According to PET-OMat-S+D3(BJ) (machine-learned potential), P on the S site (P_S) in trigonal In6Se5S in P3m1 (substitution level 1/4) has a substitution energy of 1.59 eV. At the PBEsol level, a (110)-oriented tetragonal Fe3Co3Ni surface in I4mm (slab thickness = 3.5 Å) shows a net magnetic moment μ of 2.09 μB per atom.